Computed values

formula	symmetry	case	method	average volume per atom [Å³ per atom]
HfTiNb2C2N2	P3m1	+2% uniaxial strain along [11-20]	CHGNet 0.3.0 (machine-learned potential)	11.1
AuAg2In	Fm-3m	at p = 6 GPa	MACE-MPA-0 (machine-learned potential)	17.9
ordered Sn0.25Ge0.625Si0.125	Pm	+1.5% strain applied along the [100] axis	GFN1-xTB (tight binding)	25.6
LuPdIn	P-62m	biaxially strained by -2% in the (0001) plane	PET-MAD-S 1.6 (machine-learned potential)	20.5